| Crystal | Symmetry | Theory | Remark | Result |
|---|---|---|---|---|
| ZrSiC₂ | P3m1, no. 156 | PBEsol | - | mh* (harmonic average over directions) 0.624 m_e |
| Sn₂SrCaNb₄O₁₂ | I4/mmm, no. 139 | r²SCAN | doubtful: it includes the strain energy of another functional's geometry | E_form -2.51 eV/atom |